Computed values

compound	symmetry	system	theory	surface energy σ [J/m^2]
Al2Nb(10-10) slab	P6_3/mmc, no. 194	-	r2SCAN	1.43
AlGa7Ag8Se8S8(010) slab	P1, no. 1	-	r2SCAN	0.40
InLa5Se4(100) slab	I4/m, no. 87	-	r2SCAN+rVV10	0.91
BiSbS3(301) slab	Pnma, no. 62	-	r2SCAN+rVV10	0.34
ThNi2Al3	P6/mmm	(20-21) surface, no spin	r2SCAN	1.78
SbTe2(01-13) slab	P-3m1, no. 164	-	r2SCAN+rVV10	0.26
InEuN(110) slab	P4/nmm, no. 129	-	r2SCAN	0.44
β-PtO2	Pnnm	(110) surface	r2SCAN+U+rVV10	1.77
Be2Pt2CeN(110) slab	I4/mmm, no. 139	-	PBEsol	1.70
Ga7Ca6O16(211) slab	I-43d, no. 220	-	r2SCAN	0.88
CuZn2AlSe4	I-42m	(001) surface	r2SCAN	0.57
Ni2LaAsO6(-111) slab	P1, no. 1	-	r2SCAN+U+rVV10	1.16
CoWSi(112) slab	Pnma, no. 62	-	r2SCAN	2.44
HfOS(110) slab	P2_13, no. 198	-	r2SCAN	1.01
CeIr2	Fd-3m	(111) surface	PBEsol	2.12
Td-IrTaTe4(001) slab	-	-	r2SCAN+D4	0.16
Ag2ZnSnS4	I-42m	(110) surface	r2SCAN+rVV10	0.62
CuNaTe(113) slab	P4/nmm, no. 129	-	r2SCAN	0.27
Hg3BeSe4	I-42m	(101) surface	r2SCAN+rVV10	0.43
Zr2Co3Si5	Ibam	(101) surface	r2SCAN	1.73
Cr2W(211) slab	I4/mmm, no. 139	non-spin-polarized	r2SCAN	3.77
Ga2Cr(001) slab	P4/mmm, no. 123	-	r2SCAN	1.34
ordered Sn0.5Ge0.5S2(112) slab	I-4, no. 82	-	r2SCAN	0.36
La3Pd4P4	Immm	(114) surface	r2SCAN	1.04
Fe7Hf2(20-1) slab	C2/m, no. 12	-	r2SCAN	2.50
Ga2Ni2La3(100) slab	Pbcm, no. 57	non-spin-polarized	r2SCAN	0.86
ZnMg2S3(100) slab	Cmc2_1, no. 36	-	r2SCAN+rVV10	0.67
BeZnSn2As4	I-4	(110) surface	r2SCAN+rVV10	0.88
Fe4Mn(100) slab	Fmmm, no. 69	-	r2SCAN	1.99
FeMn3Si4(01-12) slab	R3, no. 146	-	r2SCAN	1.86
Fe3Sc2Si(10-10) slab	P6_3/mmc, no. 194	-	r2SCAN	2.04
Cd4Te2SeS(001) slab	I-4, no. 82	-	r2SCAN+rVV10	0.52